Computed values

## RhCa2 (I4/mmm, No. 139)
optB88-vdW results
ab-plane ρ × λ: 16.04 10⁻¹⁶ Ω m²
c-axis resistivity scaling figure of merit (ρ0λ): 14.12 10⁻¹⁶ Ω m²